First-principles data

formula & space group & system & theory & formation energy [eV] \\
\hline
Fe$_2$CoNi$_3$ & Cmmm & neutral antisite Co on the Ni sublattice (CoNi) (next to 2 Co, 6 Fe and 4 Ni), relative to the pure elements, supercell of 36 atoms & r2SCAN+rVV10 & 0.15 \\
Ga5AlPAs5 & Cm & neutral As vacancy (site 4 of 5), 36-atom cell, from the pure elements & DFT-PBEsol & 3.24 \\